| Crystal | Method | Remark | Standard deviation over samples of the activation energy of the defect's diffusivity (charge +1, 100 to 400 °C) [eV] |
|---|---|---|---|
| interstitial H in amorphous In-Ga-Zn oxide (In:Ga:Zn = 2:1:3) | r2SCAN + transition-state theory | a learned potential made the glass; the activation energy is too high, to judge by measurements | 0.14 |
| H at an interstitial site in amorphous In-Al-Zn oxide (In:Al:Zn = 3:1:2 at. ratio) | HSE06 (relaxed in HSE06) + transition-state theory with r2SCAN prefactors | a learned potential made the glass; the activation energy is too high, to judge by measurements on In-Ga-Zn oxides | 0.16 |
| H at an interstitial site in amorphous In-Si-Zn oxide (In:Si:Zn = 3:1:2 at. ratio) | HSE06 + transition-state theory with r2SCAN prefactors | a learned potential made the glass; the activation energy is too high, to judge by measurements on In-Ga-Zn oxides | 0.10 |